## FeRh$_2$Ir$_2$ (space group No. 71), 193Ir Mössbauer resonance
r2SCAN results
quadrupole splitting (Ir): -0.82 mm/s
field gradient Vzz (Ir): -4.97 ×10²¹ V/m²
field gradient's asymmetry (Ir): 0.68

## IrPd$_7$Pt$_4$ (space group No. 164), 193Ir Mössbauer resonance
r2SCAN results
quadrupole splitting (Ir): 0.85 mm/s
field gradient Vzz (Ir): 5.50 ×10²¹ V/m²
field gradient's asymmetry (Ir): 0.00

## Sr$_2$AuO$_2$F (space group No. 166), 197Au Mössbauer resonance
r2SCAN results
quadrupole splitting (Au): -5.11 mm/s
field gradient Vzz (Au): -48.2 ×10²¹ V/m²
field gradient's asymmetry (Au): 0.00

## Mg$_6$Rh$_2$Au (space group No. 164), 197Au Mössbauer resonance
r2SCAN results
quadrupole splitting (Au): 0.23 mm/s
field gradient Vzz (Au): 2.18 ×10²¹ V/m²
field gradient's asymmetry (Au): 0.00

## Sr$_3$Ir$_2$Zn$_4$ (space group No. 12), 193Ir Mössbauer resonance
r2SCAN results
quadrupole splitting (Ir): 1.91 mm/s
field gradient Vzz (Ir): 11.6 ×10²¹ V/m²
field gradient's asymmetry (Ir): 0.62

## Ti$_2$Ni$_2$Ir$_2$ZnAl (space group No. 115), 193Ir Mössbauer resonance
r2SCAN results
quadrupole splitting (Ir): -0.23 mm/s
field gradient Vzz (Ir): -1.49 ×10²¹ V/m²
field gradient's asymmetry (Ir): 0.10

## MnIrGe$_2$ (space group No. 12), 193Ir Mössbauer resonance
r2SCAN results
quadrupole splitting (Ir): 1.69 mm/s
field gradient Vzz (Ir): 9.48 ×10²¹ V/m²
field gradient's asymmetry (Ir): 0.99

## Na$_2$AuSbCl$_6$ (space group No. 1), 197Au Mössbauer resonance
r2SCAN+rVV10 results
quadrupole splitting (Au): -3.92 mm/s
field gradient Vzz (Au): -36.4 ×10²¹ V/m²
field gradient's asymmetry (Au): 0.29

## SrIr$_4$Si$_3$ (space group No. 123), 193Ir Mössbauer resonance
r2SCAN results
quadrupole splitting (Ir): 0.93 mm/s
field gradient Vzz (Ir): 6.05 ×10²¹ V/m²
field gradient's asymmetry (Ir): 0.03

## MnIrSe$_4$ (space group No. 10), 193Ir Mössbauer resonance
r2SCAN+rVV10 results
quadrupole splitting (Ir): -1.48 mm/s
field gradient Vzz (Ir): -9.41 ×10²¹ V/m²
field gradient's asymmetry (Ir): 0.36

## Hf$_3$Co$_8$Au (space group No. 156), 197Au Mössbauer resonance
r2SCAN results
quadrupole splitting (Au): 0.00 mm/s
field gradient Vzz (Au): -0.029 ×10²¹ V/m²
field gradient's asymmetry (Au): 0.00

## Ca$_3$AuSn$_3$Bi$_2$ (space group No. 189), 197Au Mössbauer resonance
r2SCAN+rVV10 results
quadrupole splitting (Au): -0.65 mm/s
field gradient Vzz (Au): -6.16 ×10²¹ V/m²
field gradient's asymmetry (Au): 0.00

## La$_6$CoIrAu$_2$ (space group No. 14), 197Au Mössbauer resonance
r2SCAN results
quadrupole splitting (Au): -1.28 mm/s
field gradient Vzz (Au): -11.1 ×10²¹ V/m²
field gradient's asymmetry (Au): 0.74

## RuIrGaAl (space group No. 47), 193Ir Mössbauer resonance
r2SCAN results
quadrupole splitting (Ir): 1.84 mm/s
field gradient Vzz (Ir): 11.8 ×10²¹ V/m²
field gradient's asymmetry (Ir): 0.30

## Hf$_5$Ni$_2$Ir (space group No. 140), 193Ir Mössbauer resonance
r2SCAN results
quadrupole splitting (Ir): -0.42 mm/s
field gradient Vzz (Ir): -2.74 ×10²¹ V/m²
field gradient's asymmetry (Ir): 0.00

## Zr2Fe2RhIrAl2 (space group P-4m2), 193Ir Mössbauer spectrum
r2SCAN results
quadrupole splitting (Ir): -0.12 mm/s
field gradient Vzz (Ir): -0.75 ×10²¹ V/m²
field gradient's asymmetry (Ir): 0.00

## Mg$_2$Ag$_8$Au (space group No. 12), 197Au Mössbauer resonance
r2SCAN results
quadrupole splitting (Au): 0.38 mm/s
field gradient Vzz (Au): 3.53 ×10²¹ V/m²
field gradient's asymmetry (Au): 0.10

## La$_3$Mg$_3$Ir$_2$In (space group No. 189), 193Ir Mössbauer resonance
r2SCAN results
quadrupole splitting (Ir): 2.96 mm/s
field gradient Vzz (Ir): 19.2 ×10²¹ V/m²
field gradient's asymmetry (Ir): 0.00

## Ho$_5$Ir$_2$ (space group No. 15), 193Ir Mössbauer resonance
r2SCAN results
quadrupole splitting (Ir): 3.37 mm/s
field gradient Vzz (Ir): 21.3 ×10²¹ V/m²
field gradient's asymmetry (Ir): 0.39

## Rh$_2$IrAu (space group No. 123), 197Au Mössbauer resonance
r2SCAN results
quadrupole splitting (Au): 0.61 mm/s
field gradient Vzz (Au): 5.77 ×10²¹ V/m²
field gradient's asymmetry (Au): 0.00

## YAgAu$_2$Ga$_2$ (space group No. 164), 197Au Mössbauer resonance
r2SCAN results
quadrupole splitting (Au): 1.70 mm/s
field gradient Vzz (Au): 16.1 ×10²¹ V/m²
field gradient's asymmetry (Au): 0.00

## Fe$_2$Pd$_6$Au (space group No. 12), 197Au Mössbauer resonance
r2SCAN results
quadrupole splitting (Au): -1.26 mm/s
field gradient Vzz (Au): -11.6 ×10²¹ V/m²
field gradient's asymmetry (Au): 0.38

## Cs5Au2HCl (space group Cmcm), 197Au Mössbauer spectrum
r2SCAN+rVV10 results
quadrupole splitting (Au): 1.16 mm/s
field gradient Vzz (Au): 9.90 ×10²¹ V/m²
field gradient's asymmetry (Au): 0.81

## Rb$_5$AuO$_2$Se (space group No. 123), 197Au Mössbauer resonance
r2SCAN+rVV10 results
quadrupole splitting (Au): -6.29 mm/s
field gradient Vzz (Au): -59.3 ×10²¹ V/m²
field gradient's asymmetry (Au): 0.00